Calculated properties

DFT (PBE) gives rhombohedral ordered Sc0.5Al0.5N (space group R-3m) a hole mass (harmonic mean over directions) of 0.483 m_e.
DFT-LDA predicts that orthorhombic Sn7ZnO8 (space group Pmm2) (-1.5% biaxial strain in the (001) plane) has a hole mass (harmonic mean over directions) of 1.385 m_e.
DFT (PBE) predicts that cubic LiLaHfTiO6 (space group F-43m) (at 10 GPa) (remark: doubtful) has a hole mass (harmonic mean over directions) of 1.417 m_e.
DFT-LDA gives Pb4Hg4S7Se (space group Cm) (remark: doubtful) a hole mass (harmonic mean over directions) of 0.494 m_e.
DFT (PBE) gives gamma-Si3N4 (space group Fd-3m) (at 8 GPa) (remark: doubtful) a hole mass (harmonic mean over directions) of 0.768 m_e.
DFT (r2SCAN) predicts that Sr2HfTiO6 (space group P4/m) has a hole mass (harmonic mean over directions) of 1.251 m_e.
DFT (r2SCAN) predicts that KO3Br (space group R3m) (+1.5% shear strain between [0001] and [11-20]) has a hole mass (harmonic mean over directions) of 1.429 m_e, an energy relative to the unstrained cell of 0.335 meV/atom and a shear stress of 0.278 GPa.
PBE+D3 predicts that orthorhombic Cs2CdSnBr5Cl (space group Amm2) (on the lattice of Cs2PbSnBr5Cl) has a hole mass (harmonic mean over directions) of 0.293 m_e.
DFT (r2SCAN) gives trigonal BeZn3S4 (space group P3m1) (-1% biaxial strain in the (11-20) plane) a hole mass (harmonic mean over directions) of 0.569 m_e, an energy relative to the unstrained cell of 1.929 meV/atom and a mean in-plane stress, positive in tension of -1.591 GPa.
optB88-vdW gives rhombohedral SnHfO3 (space group R-3) (-3% biaxial strain in the (0001) plane) a hole mass (harmonic mean over directions) of 0.571 m_e, an energy relative to the unstrained cell of 20.83 meV/atom and a mean in-plane stress, positive in tension of -6.348 GPa.
PBE+D3(BJ) gives P-aurous bromide (-2.4% biaxial strain in the (001) plane) (remark: doubtful) a hole mass (harmonic mean over directions) of 0.553 m_e.
DFT (PBE) gives tetragonal RbLiPb2Cl6 (space group P4/mmm) (at 3 GPa) a hole mass (harmonic mean over directions) of 0.208 m_e.
r2SCAN+D3(BJ) gives orthorhombic SnF2Br2 (space group Cmmm) (+2.4% biaxial strain in the (010) plane, other dimensions held) (remark: doubtful) a hole mass (harmonic mean over directions) of 4.132 m_e and an energy relative to the unstrained cell of 11.62 meV/atom.
DFT (PBE) predicts that monoclinic Sc2SbFeO6 (space group Cm) (remark: doubtful) has a hole mass (harmonic mean over directions) of 1.453 m_e.
DFT (r2SCAN) gives Cs2PtH3F3 (space group Fmm2) (remark: doubtful) a hole mass (harmonic mean over directions) of 3.305 m_e.
DFT (PBEsol) gives sarcopside-type Ni3P2O8 (space group P21/c) (at 3 GPa) (remark: doubtful) a hole mass (harmonic mean over directions) of 1.823 m_e.
DFT (PBE) predicts that YInN2 (space group I41/amd) has a hole mass (harmonic mean over directions) of 0.642 m_e, a shear modulus (Hill average) of 90.18 GPa, a Young's modulus (Hill average) of 226.4 GPa, an elastic constant C11 of 240.6 GPa and an elastic constant C12 of 83.74 GPa.
mBJ predicts that monoclinic MgCd2Se3 (space group P21) (+0.5% uniaxial strain along [010]) has a hole mass (harmonic mean over directions) of 0.594 m_e.
PBE+D3(BJ) predicts that monoclinic ordered SnSe1.5S0.5 (space group Cm) (remark: doubtful) has a hole mass (harmonic mean over directions) of 0.614 m_e.
rev-vdW-DF2 gives cubic Ba2ZrSnO6 (space group Fm-3m) a hole mass (harmonic mean over directions) of 1.173 m_e.
DFT (r2SCAN) gives monoclinic LuScSi2O7 (space group C2) a hole mass (harmonic mean over directions) of 3.104 m_e.
DFT (PBEsol) gives orthorhombic GeSi2O6 (space group C222) (+2% uniaxial strain along [001]) (remark: doubtful) a hole mass (harmonic mean over directions) of 2.608 m_e.
DFT (PBE) gives MgCdZn2O4 (space group Amm2) (+1.2% biaxial strain in the (001) plane) a hole mass (harmonic mean over directions) of 0.511 m_e, an energy relative to the unstrained cell of 1.992 meV/atom and a mean in-plane stress, positive in tension of 2.006 GPa.
DFT-LDA gives MgZnO2 (space group Cm) (-0.75% uniaxial strain along [100]) a hole mass (harmonic mean over directions) of 0.814 m_e, an energy relative to the unstrained cell of 0.248 meV/atom and a uniaxial stress, positive in tension of -0.898 GPa.